Computed values

| formula | symmetry | system | theory | result |
|---|---|---|---|---|
| TiCo₂Ge | P4₂/mmc, #131 | - | r2SCAN meta-GGA | density of states N(E) averaged over approximately EF ± 0.4 eV 0.396 states/eV per atom; degree of spin polarisation around EF 78.51 %; maximum spin magnetic moment on a single atom 1.190 μB; ΔE relative to the Fm-3m configuration 215.1 meV per atom |
| FeCoRuGe | R3m, #160 | - | DFT-LDA | density of states N(E) averaged over approximately EF ± 0.4 eV 0.962 states/eV per atom; degree of spin polarisation around EF -50.80 %; maximum spin magnetic moment on a single atom 2.721 μB |
| Hf3ZrSb2As2 | P-3m1 | P-3m1 order with 5% unlike pairs | r2SCAN meta-GGA | density of states N(E) averaged over approximately EF ± 0.4 eV 0.272 states/eV per atom; ΔE relative to the P3m1 configuration 1.488 meV per atom |
| Pd₅In₂ | Cccm, #66 | - | WC | density of states N(E) averaged over approximately EF ± 0.4 eV 0.374 states/eV per atom |
| Sc₄ZrS | C2/c, #15 | under 2 GPa pressure | HSE06 hybrid DFT | density of states N(E) averaged over approximately EF ± 0.4 eV 0.654 states/eV per atom |
| CrPt₅ | Pm, #6 | uniaxial [010] strain of +1.2% | HSE03 | density of states N(E) averaged over approximately EF ± 0.4 eV 0.653 states/eV per atom; maximum spin magnetic moment on a single atom 3.472 μB; energy difference ΔE with respect to the unstrained lattice 2.392 meV per atom; uniaxial stress (+ tensile, − compressive) 4.098 GPa |
| V4AgAuS8 | Cm | - | HLE17 | density of states N(E) averaged over approximately EF ± 0.4 eV 0.646 states/eV per atom |
| PbSi₅ | Fmm2, #42 | uniaxial [100] strain of -2% | DFT (PBEsol) | density of states N(E) averaged over approximately EF ± 0.4 eV 0.170 states/eV per atom; energy difference ΔE with respect to the unstrained lattice 2.769 meV per atom; uniaxial stress (+ tensile, − compressive) -1.655 GPa |